Simulation summary

According to harmonic transition-state theory on optB88-vdW//rev-vdW-DF2, bond cleavage in MoOBr* yielding MoO* and Br* on the Mo/N-terminated (001) facet of β-phase Mo₂N (remark: the same calculation in rev-vdW-DF2 missed its lab check on barriers; the saddle has no imaginary mode on a rigid slab) has a log10 k_fwd (s⁻¹) at 200 °C of 5.1, a log10 k_fwd (s⁻¹) at 300 °C of 6.5, a log10 k_fwd (s⁻¹) at 400 °C of 7.4 and a log10 of the reverse rate constant in s⁻¹ at 300 °C, per site at unit coverages of 11.7.